DFT results

Formula & Case & Theory & Remark & ¹⁷O NMR quadrupolar coupling parameter C_Q [MHz] \\
\hline
amorphous InGaZnO4 (cooled at 270 K/ps) & O atom (bonded to 2 Ga and 2 Zn; 3.54 Å from the defect) at an O vacancy holding one H (charge -1; as H on metal; the missing O was bonded to 1 In, 1 Ga and 1 Zn; nearest metals Zn at 1.6 Å, In at 2.0 Å, Ga at 2.5 Å, Zn at 3.1 Å and Zn at 3.5 Å) & HSE06 on r2SCAN geometries & such values missed their lab check; a learned potential made the glass; it may ionize in a larger cell; metals trap two of the electrons, and in HSE06 such forms are almost never as stable as charge +1; includes a lasting rearrangement of the glass & -2.54 \\